1. wurtzite AlN (space group P63mc), K on Al's site, charge -2: DFT-PBEsol smallest eigenvalue of the on-site force-constant matrix of K 10.8 eV/Å², middle eigenvalue of the on-site force-constant matrix of K 10.8 eV/Å², on-site spring constant k_max of potassium in the direction of greatest stiffness 11.0 eV/Å²
2. AuCu3-type YSn3, orientation-averaged, single crystal, diffuse surface scattering (p = 0): PBEsol + a Boltzmann size-effect model (remark: not checked against measurements; its bulk resistivity comes from a calculation that missed its lab check; the phonons aren't converged) square-wire resistivity at 295 K and 5 nm linewidth 38.9 μΩ cm, square-wire resistivity at 295 K and 10 nm linewidth 29.8 μΩ cm, square-wire resistivity at 295 K and 20 nm linewidth 25.4 μΩ cm, square-wire resistivity at 295 K and 50 nm linewidth 22.9 μΩ cm
3. amorphous InGaZnO4 with a low mass density of 5.24 g cm⁻³, Zn atom (bonded to 4 O; 3.01 Å from the defect) at interstitial H (charge -1; as H on metal; nearest metals In at 1.8 Å, In at 1.9 Å, Zn at 2.8 Å, Zn at 3.0 Å and Zn at 3.3 Å): DFT (r2SCAN) (remark: such values missed their lab check; a learned potential made the glass; usually not the lowest form at this charge; includes a lasting rearrangement of the glass) ⁶⁷Zn C_Q -43.8 MHz, electric field gradient asymmetry parameter 0.80
4. LaPdCd2 (space group Cmcm), crystal structure from r2SCAN, cell edges a, c, b in order of increasing length: r2SCAN + spin-orbit coupling specific Sharvin conductance, (001) plane 0.292 ×10¹⁵ S/m², specific Sharvin conductance, (100) plane 0.443 ×10¹⁵ S/m², specific Sharvin conductance, (010) plane 0.214 ×10¹⁵ S/m², specific Sharvin conductance, (110) plane 0.421 ×10¹⁵ S/m², specific Sharvin conductance, (101) plane 0.420 ×10¹⁵ S/m², specific Sharvin conductance, (011) plane 0.276 ×10¹⁵ S/m²
5. Mo(NH3)F6 adsorbed on Mo/N-terminated β-Mo2N(001): optB88-vdW//rev-vdW-DF2 (remark: the same calculation in rev-vdW-DF2 missed its lab check) formation energy taking Mo(s), HF(g), NH3(g) and H2(g) as the reference states -7.25 eV
6. Lu2Au (space group Pnma), r2SCAN structure, axes b < a < c: DFT-PBEsol specific Sharvin conductance, (111) plane 0.271 ×10¹⁵ S/m²
7. a-SiO2 with an OH site density of 4.1 sites/nm², reaction O-H* + WF6 → O-WF5* + HF at a full inhibitor layer of acetic acid (bound by AcOH + OH* → C2H3O2* + H2O; 3.4 per nm²), less one molecule per cell,, 1.45 nm² supercell, gas pressure 10 Pa: transition-state theory on ωB97M-V//r2SCAN+rVV10 (remark: not checked against measurements; one patch of a glass that a learned potential made; the slab has a lower form; with estimated vibrations) log10 of the net turnover frequency in s⁻¹ at 250 °C, neglecting competing reactions -4.8, log10 of the net turnover frequency in s⁻¹ at 400 °C, neglecting competing reactions -3.7, log10 of the net turnover frequency in s⁻¹ at 550 °C, neglecting competing reactions -3.0
8. the reaction CH3CHCH* → CH2CHCH* + H* on Si/Ti-terminated C54-TiSi2(131) (axes a < b < c): optB88-vdW//rev-vdW-DF2 (remark: the same calculation in rev-vdW-DF2 missed its lab check) Ea from the adsorbed reactant 0.34 eV
9. zinc-blende InP (space group F-43m), germanium atom occupying an indium lattice site, [defect] = 1×10²⁰ cm⁻³, q = +1, ignoring scattering from mobile carriers: HSE06 (partly with r2SCAN force constants) + T-matrix and Boltzmann transport (remark: the same calculation in r2SCAN missed its lab check on dopants that give free carriers; the defect's scattering is probably a little low) average rate of phonon scattering by defects at 0.5 THz from bond-stiffness changes alone 0.0080 ns⁻¹, average rate of phonon scattering by defects at 1 THz from bond-stiffness changes alone 0.17 ns⁻¹, average rate of phonon scattering by defects at 1.5 THz from bond-stiffness changes alone 2.4 ns⁻¹, average rate of phonon scattering by defects at 2 THz from bond-stiffness changes alone 18 ns⁻¹, average rate of phonon scattering by defects at 3 THz from bond-stiffness changes alone 52 ns⁻¹
10. Ruddlesden-Popper phase Sr4Ti3O10, (001) film at 0% biaxial strain, space group Cmce: r2SCAN+rVV10 (remark: not checked against measurements; its symmetry isn't settled) mean distance between strontium and its coordinating neighbours 2.705 Å, smallest nearest-neighbor distance around Sr 2.474 Å, effective coordination number (ECN) of strontium 10.3, largest deviation of Sr from its ideal lattice site 0.02 Å, mean distance between titanium and its coordinating neighbours 1.951 Å, smallest nearest-neighbor distance around Ti 1.946 Å
11. loss of I⁻ from gaseous PH2I⁻ to give PH2: ωB97M-V//ωB97X-D3(BJ) (remark: not checked against measurements) dissociation energy D_0 0.35 eV
12. β-Si3N4(0001) with surface densities of 6.0 nm⁻² for NH2 and 6.0 nm⁻² for NH, band of the bend of NH bonded to two Si (mixed with the antisymmetric Si-N stretch of NH bonded to two Si; the higher in wavenumber of 2 such; 9 modes per cell), A_cell = 1.5 nm²: DFT-PBEsol (remark: not checked against measurements; rough, from few k-points) per-cell infrared absorption intensity summed over x and y in the surface plane 1900 km/mol
13. bare Ru(0001), reaction [C2H5O]* + Ru(PhEt)(Et-chd) → [C2H5O]Ru(PhEt)* + Et-chd (Ru(PhEt)(Et-chd) = (1-ethyl-1,4-cyclohexadiene)(ethylbenzene)ruthenium) at a full inhibitor layer of ethanol (bound by EtOH → C2H5O* + ½ H2; 5.7 per nm²), 1.57 nm² cell: rev-vdW-DF2//r2SCAN+rVV10 (remark: not checked against measurements) energy of the separated products relative to the separated reactants 2.83 eV
14. bond scission of adsorbed SiI3N(CH3)2 that gives N(CH3)2* and SiI3* on the Si-terminated (110) surface of Mo3Si: rev-vdW-DF2 (remark: this method missed its lab check; an adsorbate has partly split) Ea from the adsorbed reactant 0.33 eV
15. gaseous IrS2, name: iridium disulfide: ωB97M-V//ωB97X-D3(BJ) (remark: not checked against measurements; unsure, as CCSD(T) disagrees; spin-contaminated; a ground state's spin is unsure) IP_ad (cation rearranges during geometry optimization) 8.52 eV
16. amorphous Al2O3 with 7.2 OH per nm², MoCl5 adsorbed on a full inhibitor layer of isopropanol (bound by iPrOH + OH* → C3H7O* + H2O; 3.6 per nm²), less one molecule per cell,, 1.11 nm² cell: optB88-vdW//r2SCAN+rVV10 (remark: not checked against measurements; one patch of a glass that a learned potential made; the slab has a lower form) adsorption energy for molecular (undissociated) adsorption, negative if favourable -1.11 eV
17. the third transition state in the aqueous cleavage of the P-F bond of [PH(O)2-F]⁻ by acid hydrolysis with H3O⁺, 3 further explicit waters, etchant at 1 mol/L, associative path; at this point: P-F breaks and 2 H transfers: ωB97M-V/SMD//B3LYP-D4 bond order (Wiberg) of the P–F linkage to the departing fragment 0.23, charge of the central P in Knizia's intrinsic atomic orbital scheme 1.99 e, q_IAO(leaving F) -0.68 e
18. SiHMe3 adsorbed on 4H-SiC(0001), with one H on each top Si atom, adsorbed as the whole molecule, 1.02 per square nanometre: r2SCAN+rVV10 net charge of the adsorbed species by Bader partitioning -0.01 e, adsorption-induced change in vacuum level, ΔE_vac 0.20 eV
19. H at an interstitial site in amorphous In-Zn oxide (In:Zn = 2:1 at. ratio): DD-PBE0 (remark: a learned potential made the glass; the activation energy is too high, to judge by measurements) standard deviation over samples of the long-range migration barrier from the deepest site, charge +1 0.19 eV
20. pristine W(110), reaction Hf(OtBu)4 → C16H35HfO4* + H* (by C-H scission; Hf(OtBu)4 = tetrakis(tert-butoxo)hafnium) at a full inhibitor layer of ethanol (bound by EtOH → C2H5O* + ½ H2; 6.7 per nm²), slab cell with a surface area of 1.48 nm²: r2SCAN+rVV10 (remark: an unconfirmed saddle) Bader charge of the reacting W atom at the transition state 0.14 e, Bader charge of the reacting C atom at the transition state -0.13 e, Bader charge of the reacting H atom at the transition state -0.30 e
21. p(2×2) asymmetric-dimer structure of clean Ge(100), reaction Ge2H6 → GeH2(GeH3)* + H*, slab cell with a surface area of 1.28 nm²: r2SCAN+rVV10 (remark: not checked against measurements) reaction energy before product desorption, relative to the separated reactants -1.72 eV
22. the reaction Ta(NH)Cl5* → TaCl5* + NH* on N-terminated ε-TaN(10-11): harmonic transition-state theory on r2SCAN+rVV10//rev-vdW-DF2 (remark: the same calculation in rev-vdW-DF2 missed its lab check on barriers; further bonds break past the saddle) log10 k_fwd (s⁻¹) at 200 °C -5.1, log10 k_fwd (s⁻¹) at 300 °C -1.8, log10 k_fwd (s⁻¹) at 400 °C 0.5, log10 of the reverse rate coefficient in s⁻¹ per surface site at 300 °C, for unit coverages of the reacting species -14.1
23. polar orthorhombic HfO2 with Ti substituting for 6.25% of the cations, coherently strained (001) film, -3% biaxial, disorder represented by one Hf30Ti2O64 quasirandom cell, single ferroelectric domain, 1-axis long, 3-axis parallel to the fluorite-referenced polarization: r2SCAN+rVV10 (remark: not checked against measurements) elastic modulus C44 102 GPa, elastic modulus C55 115 GPa, elastic modulus C66 169 GPa
24. HfO2 (amorphous, 6.7 surface OH per nm²), surface Hf atom (bonded to 7 O, and to O of the adsorbate; 3.7 Å below the adsorbate-free surface's top heavy atom) beside reacted HCOOH (split into CHO2 (on Hf) and H (on O)), adsorption density 0.84 nm⁻²: r2SCAN ΔSCF on r2SCAN+rVV10 geometries (remark: its lab check passed, but had no case like this; one small patch, and a learned potential made the glass; its calibration, in a metal, may not carry over; other products may be lower; less sure for a transition metal in a compound) Hf 4f7/2 BE (vs. E_vac of the adsorbate-free surface, one-point calibration to experiment) 20.96 eV